DFT results

AlSi2O6 (C222), -2% biaxial strain in the (001) plane by MACE-MPA-0 (machine-learned potential) → volume 15 Å³ per atom
ScVPt₂ (Amm2, no. 38) by GGA-PBEsol → N(E) within ~0.2 eV of E_F 0.836 states/eV per atom, ⟨v_F⟩ 2.528 10⁵ m/s